First-principles data

crystal & symmetry & theory & largest eigenvalue of κ_lat (r2SCAN, phonon BTE, T = 300 K) [W m-1 K-1] \\
\hline
magnesium beryllium telluride MgBe2Te3 & Cc & DFT-r2SCAN & 15.77 \\
half-Heusler TiPtSn & - & r²SCAN+rVV10 & 19.88 \\
CdAlSbTe & R3m & DFT-r2SCAN & 9.79 \\
ZnAlAsTe & R3m & r²SCAN+rVV10 & 25.59 \\